Simulation summary

compound	space group	case	theory	remark	result
Zr3PAs	Cmcm	-	r2SCAN	-	volume per atom 20.3 A^3/atom
kesterite Ag2GeSe4Zn	-	Sn_Ge center, 1 in every 5 substituted	HSE06	doubtful: it includes the strain energy of another functional's geometry	ΔE_sub -0.25 eV